At the r2SCAN+D4 level, the As$_{\mathrm{Se}}$ defect in ordered Mg$_{0.25}$Cd$_{0.75}$Se (P-43m, #215) (1 out of 16) shows a substitution energy of 2.57 eV.